{"formula": "isolated slab with 6 metal-atom layers built from bulk P42/nmc Hf0.5Zr0.5O2 in the (101) orientation", "case": "indexed on a 3.6 × 3.6 × 5.2 Å cell, Hf and Zr in alternate planes, with 2 H2O taken up on each face, doped with 1 Ti for Hf per 45 Å² cell, dopants in the second cation layer at the face with the higher vacuum level before doping", "xc": "LDA on r²SCAN+rVV10 geometries", "remark": "not checked against measurements", "solution energy (taking up rutile TiO2 and giving off monoclinic HfO2) [eV per Ti]": 0.022}
{"formula": "amorphous InGaZnO_x (In/Ga/Zn molar ratio 2/3/1)", "case": "O atom (of a hydroxyl; neighbours Ga at 1.96 Å (which has 5 O), Ga at 2.09 Å (5 O), In at 2.19 Å (6 O); H at 0.989 Å; 0.99 Å from the defect) at interstitial H (charge +1; as a hydroxyl; nearest metals Ga at 2.6 Å, Ga at 2.6 Å, In at 2.7 Å, Zn at 2.8 Å and Ga at 2.8 Å)", "xc": "r2SCAN", "remark": "such values missed their lab check; a learned potential made the glass; includes a lasting rearrangement of the glass", "quadrupole coupling C_Q of ¹⁷O [MHz]": -4.73, "field-gradient asymmetry η": 0.41}
{"formula": "p(2×2) asymmetric-dimer reconstruction of clean Ge(100)", "case": "N atom (in C4H12NSi; bonded to 2 C and Si) of the adsorbed product of the step SiH2(NEt2)2 → SiH2(NEt2)* + NEt2*, θ = 0.78 nm⁻²", "xc": "r²SCAN on r²SCAN+rVV10 geometries", "remark": "the product may have lower forms", "Bader charge of N (ground state) [e]": -1.56, "Bader charge of N (with the core hole, counting its charge) [e]": -1.34, "adsorbate's gain of Bader electrons with the core hole (which overstates the charge transfer)": 0.39}
{"formula": "the gas-phase protolysis Zr(CH3O)Cl3 + CH3OH → Zr(CH3O)2Cl2 + HCl", "xc": "transition-state theory with Eckart tunneling on PW6B95-D3(BJ)//ωB97X-D3(BJ)", "remark": "the same calculation in ωB97M-V missed its lab check on rates", "log10 of the rate constant in cm³ molecule⁻¹ s⁻¹ (100 °C, high-pressure limit)": -15.8, "log10 of the rate constant in cm³ molecule⁻¹ s⁻¹ (200 °C, high-pressure limit)": -15.4, "log10 of the rate constant in cm³ molecule⁻¹ s⁻¹ (300 °C, high-pressure limit)": -15.1, "log10 of the rate constant in cm³ molecule⁻¹ s⁻¹ (400 °C, high-pressure limit)": -14.9}